Calculated properties

With r²SCAN, we obtain for LiMnAs (P4/nmm) a mean electron effective mass of 0.75 m_e.
Calculations on CsCaYCl6 (P312) with r2SCAN+rVV10 yield a hole mass (in the ab plane) of 8.3 m_e and a hole mass (along c) of 8.7 m_e.
With r²SCAN, we obtain for LiAgMgF4 (Imma) an electron density of states mass of 0.66 m_e, an effective density of conduction states at 300 K of 1.4e+19 per cm³, a distance to the next conduction band of 4.08 eV, a hole mass of 16 m_e, a hole density of states mass of 13 m_e and an effective density of valence states at 300 K of 1.1e+21 per cm³.
Calculations on Na2UTiTe4 (P2/m) with r2SCAN+rVV10 yield a calculated band gap of 0.00 eV.
Calculations on RbIn2NpCl6 (R3) with r2SCAN+rVV10 shifted to the HSE06 gap yield a refractive index at long wavelengths of 1.82, an electronic permittivity of 3.31, a refractive index at 589 nm of 1.86, a birefringence at long wavelengths of 0.007, a birefringence at 589 nm of 0.011 and a Abbe number of 27.
With r2SCAN+U, we obtain for Cs2V4O9 (P42/m) a distance to the next valence band of its spin of 0.00 eV.
With r2SCAN+rVV10, we obtain for Cs2SeI (I4/mmm) a formation energy of -1.44 eV/atom.
Calculations on Zn4MnSe5 (P3m1) with r²SCAN yield a mean electron effective mass of 0.17 m_e.